DFT results

When the (0001) face of europium cadmium antimonide EuCd₂Sb₂ [P3̄m1, no. 164] (22.3-Å-thick slab) is calculated with PBEsol+SOC, the surface energy per unit area is 0.43 J/m^2.
When a 2D form of PbAt₂ [R3̄m, no. 166] (3 monolayers) is calculated with LAK, the electron effective mass is 0.18 m0.